Computed values

Calculations on Ba2Pd (Pnma) (structure optimized with r2SCAN, axes chosen so that c > a > b) with HSE06 + Boltzmann transport with a constant mean free path (remark: not checked against measurements) yield a transverse ordinary magnetoresistance Δρ/ρ_0 (three-axis mean, B × mean free path = 100 T·nm) of 3.0 %, a transverse ordinary magnetoresistance Δρ/ρ_0 (three-axis mean, B × mean free path = 1000 T·nm) of 68 %, a three-axis-averaged longitudinal orbital magnetoresistance at Bλ = 100 T·nm of 1.3 % and a three-axis-averaged longitudinal orbital magnetoresistance at Bλ = 1000 T·nm of 21 %.
With r²SCAN + spin-orbit coupling + Boltzmann transport with a constant mean free path, we obtain for NbPbS2 (P63/mmc) (r2SCAN-relaxed structure) (remark: not checked against measurements) a transverse ordinary magnetoresistance Δρ/ρ_0 (three-axis mean, B × mean free path = 100 T·nm) of 3.2 %, a transverse ordinary magnetoresistance Δρ/ρ_0 (three-axis mean, B × mean free path = 1000 T·nm) of 51 %, a three-axis-averaged longitudinal orbital magnetoresistance at Bλ = 100 T·nm of 0.25 % and a three-axis-averaged longitudinal orbital magnetoresistance at Bλ = 1000 T·nm of 1.9 %.
Calculations on Ba3CrN3 (P63/m) (r2SCAN-relaxed structure) with PBEsol + Boltzmann transport with a constant mean free path (remark: not checked against measurements; the structure isn't fully relaxed) yield a transverse ordinary magnetoresistance Δρ/ρ_0 (three-axis mean, B × mean free path = 100 T·nm) of 0.66 %, a transverse ordinary magnetoresistance Δρ/ρ_0 (three-axis mean, B × mean free path = 1000 T·nm) of 48 %, a three-axis-averaged longitudinal orbital magnetoresistance at Bλ = 100 T·nm of 0.42 % and a three-axis-averaged longitudinal orbital magnetoresistance at Bλ = 1000 T·nm of 25 %.
With LAK + Boltzmann transport with a constant mean free path, we obtain for CSnTi2 MAX phase (P63/mmc) (r2SCAN-relaxed structure) (remark: not checked against measurements) a transverse ordinary magnetoresistance Δρ/ρ_0 (three-axis mean, B × mean free path = 100 T·nm) of 0.53 %, a transverse ordinary magnetoresistance Δρ/ρ_0 (three-axis mean, B × mean free path = 1000 T·nm) of 22 %, a three-axis-averaged longitudinal orbital magnetoresistance at Bλ = 100 T·nm of 0.24 % and a three-axis-averaged longitudinal orbital magnetoresistance at Bλ = 1000 T·nm of 6.4 %.
Calculations on CsCl-type BeCu (r2SCAN-relaxed structure) with r²SCAN + Boltzmann transport with a constant mean free path (remark: not checked against measurements) yield a transverse ordinary magnetoresistance Δρ/ρ_0 (three-axis mean, B × mean free path = 100 T·nm) of 0.26 %, a transverse ordinary magnetoresistance Δρ/ρ_0 (three-axis mean, B × mean free path = 1000 T·nm) of 9.6 %, a three-axis-averaged longitudinal orbital magnetoresistance at Bλ = 100 T·nm of 0.089 % and a three-axis-averaged longitudinal orbital magnetoresistance at Bλ = 1000 T·nm of 5.0 %.
With HSE06 + Boltzmann transport with a constant mean free path, we obtain for Cu2InY2 (P4/mbm) (r2SCAN-relaxed structure) (remark: not checked against measurements) a transverse ordinary magnetoresistance Δρ/ρ_0 (three-axis mean, B × mean free path = 100 T·nm) of 3.1 %, a transverse ordinary magnetoresistance Δρ/ρ_0 (three-axis mean, B × mean free path = 1000 T·nm) of 45 %, a three-axis-averaged longitudinal orbital magnetoresistance at Bλ = 100 T·nm of 1.2 % and a three-axis-averaged longitudinal orbital magnetoresistance at Bλ = 1000 T·nm of 16 %.
With r²SCAN + Boltzmann transport with a constant mean free path, we obtain for LiCaGe2 (Pnma) (r2SCAN structure, axes b < a < c) (remark: not checked against measurements) a transverse ordinary magnetoresistance Δρ/ρ_0 (three-axis mean, B × mean free path = 100 T·nm) of 0.54 %, a transverse ordinary magnetoresistance Δρ/ρ_0 (three-axis mean, B × mean free path = 1000 T·nm) of 20 %, a three-axis-averaged longitudinal orbital magnetoresistance at Bλ = 100 T·nm of 0.20 % and a three-axis-averaged longitudinal orbital magnetoresistance at Bλ = 1000 T·nm of 5.6 %.
With r²SCAN + Boltzmann transport with a constant mean free path, we obtain for SrZn5 (P6/mmm) (r2SCAN structure) (remark: not checked against measurements) a transverse ordinary magnetoresistance Δρ/ρ_0 (three-axis mean, B × mean free path = 100 T·nm) of 2.6 %, a transverse ordinary magnetoresistance Δρ/ρ_0 (three-axis mean, B × mean free path = 1000 T·nm) of 59 %, a three-axis-averaged longitudinal orbital magnetoresistance at Bλ = 100 T·nm of 1.0 % and a three-axis-averaged longitudinal orbital magnetoresistance at Bλ = 1000 T·nm of 17 %.
With LAK + Boltzmann transport with a constant mean free path, we obtain for B2 LuMg (Pm-3m) (r2SCAN structure) (remark: not checked against measurements) a transverse ordinary magnetoresistance Δρ/ρ_0 (three-axis mean, B × mean free path = 100 T·nm) of 1.1 %, a transverse ordinary magnetoresistance Δρ/ρ_0 (three-axis mean, B × mean free path = 1000 T·nm) of 25 %, a three-axis-averaged longitudinal orbital magnetoresistance at Bλ = 100 T·nm of 0.53 % and a three-axis-averaged longitudinal orbital magnetoresistance at Bλ = 1000 T·nm of 5.6 %.
With HSE06 + Boltzmann transport with a constant mean free path, we obtain for HfRe2 (P63/mmc) (r2SCAN structure) (remark: not checked against measurements) a transverse ordinary magnetoresistance Δρ/ρ_0 (three-axis mean, B × mean free path = 100 T·nm) of 1.0 %, a transverse ordinary magnetoresistance Δρ/ρ_0 (three-axis mean, B × mean free path = 1000 T·nm) of 32 %, a three-axis-averaged longitudinal orbital magnetoresistance at Bλ = 100 T·nm of 0.27 % and a three-axis-averaged longitudinal orbital magnetoresistance at Bλ = 1000 T·nm of 5.2 %.
With r²SCAN + spin-orbit coupling + Boltzmann transport with a constant mean free path, we obtain for Cu4Ge2Zr3 (P-62m) (r2SCAN-relaxed structure) (remark: not checked against measurements) a transverse ordinary magnetoresistance Δρ/ρ_0 (three-axis mean, B × mean free path = 100 T·nm) of 2.2 %, a transverse ordinary magnetoresistance Δρ/ρ_0 (three-axis mean, B × mean free path = 1000 T·nm) of 73 %, a three-axis-averaged longitudinal orbital magnetoresistance at Bλ = 100 T·nm of 0.72 % and a three-axis-averaged longitudinal orbital magnetoresistance at Bλ = 1000 T·nm of 10 %.
With PBEsol + Boltzmann transport with a constant mean free path, we obtain for α-AuSe (C2/m) (r2SCAN structure, axes b < c < a) (remark: not checked against measurements; without dispersion, so weakly bound layers or chains may lie too far apart) a transverse ordinary magnetoresistance Δρ/ρ_0 (three-axis mean, B × mean free path = 100 T·nm) of 1.3 %, a transverse ordinary magnetoresistance Δρ/ρ_0 (three-axis mean, B × mean free path = 1000 T·nm) of 80 %, a three-axis-averaged longitudinal orbital magnetoresistance at Bλ = 100 T·nm of 0.58 % and a three-axis-averaged longitudinal orbital magnetoresistance at Bλ = 1000 T·nm of 12 %.
Calculations on L12 Ir3Sc (r2SCAN-relaxed structure) with r²SCAN + spin-orbit coupling + Boltzmann transport with a constant mean free path (remark: not checked against measurements) yield a transverse ordinary magnetoresistance Δρ/ρ_0 (three-axis mean, B × mean free path = 100 T·nm) of 0.68 %, a transverse ordinary magnetoresistance Δρ/ρ_0 (three-axis mean, B × mean free path = 1000 T·nm) of 28 %, a three-axis-averaged longitudinal orbital magnetoresistance at Bλ = 100 T·nm of 0.34 % and a three-axis-averaged longitudinal orbital magnetoresistance at Bλ = 1000 T·nm of 10 %.
Calculations on IrSn4 (Ccce) (r2SCAN structure, axes c < a < b) with PBEsol + Boltzmann transport with a constant mean free path (remark: not checked against measurements) yield a transverse ordinary magnetoresistance Δρ/ρ_0 (three-axis mean, B × mean free path = 100 T·nm) of 3.4 %, a transverse ordinary magnetoresistance Δρ/ρ_0 (three-axis mean, B × mean free path = 1000 T·nm) of 66 %, a three-axis-averaged longitudinal orbital magnetoresistance at Bλ = 100 T·nm of 1.9 % and a three-axis-averaged longitudinal orbital magnetoresistance at Bλ = 1000 T·nm of 28 %.
With r²SCAN + spin-orbit coupling + Boltzmann transport with a constant mean free path, we obtain for GeHfRh (Pnma) (structure optimized with r2SCAN, axes chosen so that c > a > b) (remark: not checked against measurements) a transverse ordinary magnetoresistance Δρ/ρ_0 (three-axis mean, B × mean free path = 100 T·nm) of 1.5 %, a transverse ordinary magnetoresistance Δρ/ρ_0 (three-axis mean, B × mean free path = 1000 T·nm) of 38 %, a three-axis-averaged longitudinal orbital magnetoresistance at Bλ = 100 T·nm of 0.42 % and a three-axis-averaged longitudinal orbital magnetoresistance at Bλ = 1000 T·nm of 12 %.
Calculations on GeHfRu (P-62m) (r2SCAN-relaxed structure) with PBEsol + Boltzmann transport with a constant mean free path (remark: not checked against measurements) yield a transverse ordinary magnetoresistance Δρ/ρ_0 (three-axis mean, B × mean free path = 100 T·nm) of 1.4 %, a transverse ordinary magnetoresistance Δρ/ρ_0 (three-axis mean, B × mean free path = 1000 T·nm) of 55 %, a three-axis-averaged longitudinal orbital magnetoresistance at Bλ = 100 T·nm of 0.56 % and a three-axis-averaged longitudinal orbital magnetoresistance at Bλ = 1000 T·nm of 12 %.